[HSE06+D3(BJ)] AgC4N3 (Ima2), Pd on the Ag site (Pd_Ag), 1/4 substitution: calculated highest occupied to lowest unoccupied eigenvalue gap = 2.401 eV, total spin magnetic moment of the cell = 1 μB, maximum site-projected spin moment = 0.755 μB
[HSE06] IrY3O7 (Cmcm) (remark: doubtful: it includes the strain energy of another functional's geometry): E_form = -2.77 eV/atom
[r2SCAN+SOC] TaCs2Br3ClI2 (Fmm2): excess enthalpy over a mechanical mixture of I4/mmm Cs2TaCl4I2 and I4/mmm Cs2TaBr4I2 = 0.637 meV/atom
[PBEsol+D3] ordered CdS0.5Se0.5 (P-1), Cl on the S site (Cl_S) (site 1 of 2), 1/9 substitution (remark: doubtful: it includes the strain energy of another functional's geometry): energy of substitution = -0.88 eV
[PBEsol] CoRu3(10-10) surface (P6_3/mmc), film 9.1 angstroms in thickness: average nearest-neighbour interatomic distance = 2.537 angstrom, height difference between the highest and lowest nuclei in the film = 7.437 angstrom, separation of the closest pair of atoms = 2.520 angstrom
[PBEsol] MgBaS2(100) surface (Pnma), film 10.7 angstroms in thickness: E_vac − E_CBM = 3.74 eV
[HSE06] LaIr (P63/mmc) (remark: doubtful: it includes the strain energy of another functional's geometry): E_form = -0.79 eV/atom
[r²SCAN] GaMn4CuSe8 (I-4m2), neutral Se vacancy (V_Se) (next to 1 Cu and 3 Mn), calculated in a cell of 28 atoms: electronic density of states near the Fermi level (within about 0.4 eV) = 0.324 states/eV per atom, electron spin polarization in an energy window around EF = 93.11 %, total spin magnetic moment of the cell = 33.95 μB, maximum site-projected spin moment = 4.211 μB